{"formula": "wurtzite GeC", "case": "wurtzite input cell", "xc": "GFN1-xTB (tight binding)", "calculated energy band gap [eV]": 2.98}
{"formula": "HfGeSiO6", "sg": "P2", "xc": "PBEsol", "cell volume per atom [A^3/atom]": 18.1}
{"formula": "platinum palladium silicide Pt2PdSi", "sg": "P21/m", "xc": "PBEsol", "electronic DOS in a window of about ±0.2 eV centered on the Fermi energy [states/eV per atom]": 0.447}
{"formula": "gallium nitride GaN", "experiment": "band gap 3.42 eV (wurtzite)", "xc": "LDA", "calculated Eg^dir [eV]": 2.128}
{"formula": "ferroselite (FeSe2)", "case": "+2% (010) biaxial strain, out-of-plane dimension fixed", "xc": "WC", "strain energy per atom [meV atom⁻¹]": 13.37, "direction-averaged in-plane stress σip (positive for tension) [GPa]": 6.250}
{"formula": "zirconium tantalum silicide ZrTa3Si2", "sg": "Pmc21", "xc": "PBE", "electronic DOS in a window of about ±0.4 eV centered on the Fermi energy [states/eV per atom]": 0.589}
{"formula": "D019 Mn3Ga", "sg": "P63/mmc", "case": "at the lattice parameters of Mn3Sn", "experiment": "unstrained Mn3Ga (D0_19, P63/mmc): ordered moment 2.4 μB (for Mn)", "xc": "PBEsol", "electronic DOS in a window of about ±0.2 eV centered on the Fermi energy [states/eV per atom]": 1.245, "spin polarization P close to the Fermi level [%]": 13.19, "maximum local spin moment [Bohr magnetons]": 2.697}
{"formula": "magnesium cadmium zinc telluride MgCdZn2Te4", "sg": "Cm", "case": "+1.5% biaxial strain parallel to (001)", "xc": "PBE+D3(BJ)", "cell volume per atom [A^3/atom]": 31.1}
{"formula": "Zn5HgSe5Te", "sg": "P3m1", "xc": "PET-OMat-S (machine-learned potential)", "G_Hill [GPa]": 22.21, "aggregate Young's modulus Y (VRH) [GPa]": 57.95, "C11 [GPa]": 78.07, "C12 [GPa]": 35.94, "C13 [GPa]": 30.20, "C33 [GPa]": 96.91}
{"formula": "tantalum niobium nitride TaNbN2", "sg": "Imm2", "xc": "LDA", "remark": "doubtful", "total (electronic + ionic) dielectric constant": 25.2}
{"formula": "Zr2Si3C5", "sg": "R3m", "xc": "PBE", "remark": "without LO-TO splitting", "highest phonon wavenumber at q = 0 (without LO–TO splitting) [cm^-1]": 827}
{"formula": "tantalum platinum silicide TaPtSi2", "sg": "Pmn21", "xc": "r2SCAN", "calculated energy band gap [eV]": 0.00}
{"formula": "PbSnPBi", "sg": "R3m", "case": "at 4 GPa", "xc": "PW91", "electronic DOS in a window of about ±0.2 eV centered on the Fermi energy [states/eV per atom]": 0.357}
{"formula": "ScV3As5", "sg": "P-62m", "xc": "PBEsol", "unit cell dimension a [Å]": 7.945, "lattice parameter c [Å]": 3.745, "calculated density [g cm⁻³]": 4.643, "mean NN distance [Å]": 2.379, "shortest bond length from Sc to its first coordination sphere [Å]": 2.672, "maximum first-shell Sc–neighbour separation r_max [Å]": 2.672}
{"formula": "cesium rubidium indium fluoride Cs2RbInF6", "sg": "Fm-3m", "xc": "MACE-MPA-0 (machine-learned potential)", "aggregate compressional wave velocity VP [km s⁻¹]": 3.291, "S-wave velocity of the polycrystalline material [km s⁻¹]": 1.761, "Debye temperature (elastic) [K]": 207.8}
{"formula": "α-GeTe", "case": "-2.4% biaxial strain parallel to (10-10)", "xc": "PBE", "lowest q = 0 optical phonon frequency ν_opt (minus sign if imaginary) [cm^-1]": 74.13}
{"formula": "KLi6Sc intermetallic", "sg": "R-3m", "xc": "PET-OMat-S (machine-learned potential)", "lowest q = 0 optical phonon frequency ν_opt (minus sign if imaginary) [cm^-1]": 65.45}
{"formula": "lithium cobalt oxide LiCo5O8", "sg": "Pmna", "xc": "r2SCAN", "maximum local spin moment [Bohr magnetons]": 2.820}
{"formula": "CoTiF6", "sg": "Fm-3m", "case": "-4.5% biaxial strain in the (001) plane", "xc": "HSE06", "remark": "not the ground state", "maximum local spin moment [Bohr magnetons]": 2.568}
{"formula": "platinum cobalt boride PtCoB2", "sg": "Pmn21", "xc": "rSCAN", "remark": "doubtful: it includes the strain energy of another functional's geometry", "heat of formation [eV atom⁻¹]": -0.10}
{"formula": "YSc2AlN4", "sg": "I4/mmm", "xc": "PET-OMat-S (machine-learned potential)", "remark": "without LO-TO splitting", "highest phonon wavenumber at q = 0 (without LO–TO splitting) [cm^-1]": 538}
{"formula": "silver copper tin antimonide Ag3Cu3SnSb", "sg": "Pmm2", "case": "+1% biaxial strain parallel to (001)", "xc": "PBEsol", "cell volume per atom [A^3/atom]": 16.5}
{"formula": "PbSiO3", "sg": "Pm-3m", "case": "+1.6% (111) biaxial strain, out-of-plane dimension fixed", "xc": "PBE+SOC", "average electron effective mass [m_e]": 0.26}
{"formula": "potassium zinc zirconium oxide K2ZnZrO4", "sg": "F-43m", "case": "pressurized to 1.5 GPa", "xc": "PBEsol", "calculated energy band gap [eV]": 1.93}